When the Br-loss channel forming MoOBr3⁻ in DEA to gaseous MoOBr4 is calculated with B2GP-PLYP-D3(BJ)//ωB97X-D3(BJ) (remark: not checked against measurements), the thermodynamic energy threshold E_thr at 0 K is -1.35 eV. We ran ωB97M-V//ωB97X-D3(BJ) on the gas-phase electron-impact dissociative ionization FeO(OH)2 + e⁻ → OH⁺ + FeO(OH) + 2e⁻ (remark: not checked against measurements; the double hybrid and the other functionals disagree; a ground state's spin is unsure) and found that its thermodynamic energy threshold E_thr at 0 K is 15.77 eV. We ran PBE0-D3(BJ)//ωB97X-D3(BJ) on the ionizing collision of an electron with a free CrOF3 molecule producing CrOF2 + F⁺ + 2e (remark: not checked against measurements) and found that its thermodynamic energy threshold E_thr at 0 K is 20.85 eV. When the gas-phase electron-impact dissociative ionization Mo(C4H6)(CO)2 + e⁻ → CO⁺ + Mo(C4H6)(CO) + 2e⁻ (ligand: butadiene) is calculated with ωB97M-V//ωB97X-D3(BJ) (remark: not checked against measurements), the thermodynamic energy threshold E_thr at 0 K is 15.94 eV. We ran ωB97M-V//ωB97X-D3(BJ) on the gas-phase electron-impact dissociative ionization e + ZnCl2 → ZnCl⁺ + Cl + 2e (remark: not checked against measurements) and found that its thermodynamic energy threshold E_thr at 0 K is 13.28 eV. When the gas-phase dissociative electron attachment e⁻ + Y(SiH3)3 → Y(SiH3)2 + SiH3⁻ is calculated with PBE0-D3(BJ)//ωB97X-D3(BJ) (remark: not checked against measurements), the thermodynamic energy threshold E_thr at 0 K is 1.06 eV. We ran CCSD(T)//ωB97X-D3(BJ) on the gas-phase dissociative electron attachment e⁻ + SnMe2Cl2 → SnMeCl2⁻ + CH3 (remark: not checked against measurements) and found that its thermodynamic energy threshold E_thr at 0 K is -0.22 eV. We ran PBE0-D3(BJ)//ωB97X-D3(BJ) on the Cl-loss channel forming SbF⁻ in DEA to gaseous SbFCl (remark: not checked against measurements) and found that its thermodynamic energy threshold E_thr at 0 K is 2.09 eV. We ran ωB97M-V//ωB97X-D3(BJ) on the gas-phase dissociative electron attachment e⁻ + NbMe5 → NbMe4 + CH3⁻ (remark: not checked against measurements) and found that its thermodynamic energy threshold E_thr at 0 K is 1.80 eV. When electron-attachment-induced NH3 loss from gas-phase GaH(NH3) giving GaH⁻ is calculated with CCSD(T)//ωB97X-D3(BJ) (remark: not checked against measurements), the thermodynamic energy threshold E_thr at 0 K is 0.25 eV. We ran B2GP-PLYP-D3(BJ)//ωB97X-D3(BJ) on electron-impact production of O⁺ from gaseous ZnO with neutral Zn and 2 free electrons in the final state (remark: not checked against measurements; the neutral has a lower form) and found that its thermodynamic energy threshold E_thr at 0 K is 14.71 eV. We ran ωB97M-V//ωB97X-D3(BJ) on the gas-phase dissociative electron attachment e⁻ + Fe(iPr-amd) → Fe⁻ + iPr-amd (iPr-amd: N,N'-diisopropylacetamidinato) (remark: not checked against measurements; a ground state's spin is unsure) and found that its thermodynamic energy threshold E_thr at 0 K is 2.52 eV. We ran r2SCAN-D4//ωB97X-D3(BJ) on the gas-phase dissociative ionization e⁻ + PdO(OH) → PdO + OH⁺ + 2 e⁻ (remark: not checked against measurements) and found that its thermodynamic energy threshold E_thr at 0 K is 16.13 eV. When the gas-phase dissociative electron attachment e⁻ + FeCpH(CO) → FeCpH⁻ + CO is calculated with ωB97M-V//ωB97X-D3(BJ) (remark: not checked against measurements; far from the other functionals), the thermodynamic energy threshold E_thr at 0 K is -0.13 eV. When the gas-phase ion-pair formation e⁻ + GeH2(thf) → GeH(thf)⁺ + H⁻ + e⁻ (thf: tetrahydrofuran) is calculated with CCSD(T)//ωB97X-D3(BJ) (remark: not checked against measurements), the thermodynamic energy threshold E_thr at 0 K is 8.13 eV. When the gas-phase dissociative electron attachment e⁻ + Ti(OEt) → Ti + OEt⁻ is calculated with CCSD(T)//ωB97X-D3(BJ) (remark: not checked against measurements; a ground state's spin is unsure), the thermodynamic energy threshold E_thr at 0 K is 2.24 eV. When the ionizing collision of an electron with a free ZrCl(NH2) molecule producing Zr(NH2) + Cl⁺ + 2e is calculated with PBE0-D3(BJ)//ωB97X-D3(BJ) (remark: not checked against measurements; a ground state's spin is unsure), the thermodynamic energy threshold E_thr at 0 K is 18.32 eV. When the gas-phase ion-pair formation e⁻ + AlMe2(dmp) → AlMe(dmp)⁺ + CH3⁻ + e⁻ (dmp: 3-dimethylaminopropyl) is calculated with B2GP-PLYP-D3(BJ)//ωB97X-D3(BJ) (remark: not checked against measurements), the thermodynamic energy threshold E_thr at 0 K is 8.26 eV. When electron-impact ion-pair formation from gas-phase Ru(C6H6) giving C6H6⁺ + Ru⁻ is calculated with ωB97M-V//ωB97X-D3(BJ) (remark: not checked against measurements; an atom's spin-orbit lowering may be too small), the thermodynamic energy threshold E_thr at 0 K is 10.04 eV. We ran B2GP-PLYP-D3(BJ)//ωB97X-D3(BJ) on the gas-phase dissociative electron attachment e⁻ + BMe2(SMe) → BMe2⁻ + SMe (remark: not checked against measurements) and found that its thermodynamic energy threshold E_thr at 0 K is 4.53 eV. When the F-loss channel forming InHF⁻ in DEA to gaseous InHF2 is calculated with ωB97M-V//ωB97X-D3(BJ) (remark: not checked against measurements), the thermodynamic energy threshold E_thr at 0 K is 2.79 eV. We ran r2SCAN-D4//ωB97X-D3(BJ) on the gas-phase ion-pair formation e⁻ + BMe2(NEtMe) → BMe(NEtMe)⁺ + CH3⁻ + e⁻ (remark: not checked against measurements) and found that its thermodynamic energy threshold E_thr at 0 K is 9.75 eV. When the gas-phase dissociative ionization e⁻ + WH4 → WH3 + H⁺ + 2 e⁻ is calculated with r2SCAN-D4//ωB97X-D3(BJ) (remark: not checked against measurements), the thermodynamic energy threshold E_thr at 0 K is 16.55 eV. When the gas-phase ion-pair formation e⁻ + LaCl3(NHMe2) → LaCl2(NHMe2)⁺ + Cl⁻ + e⁻ is calculated with ωB97M-V//ωB97X-D3(BJ) (remark: not checked against measurements), the thermodynamic energy threshold E_thr at 0 K is 7.09 eV.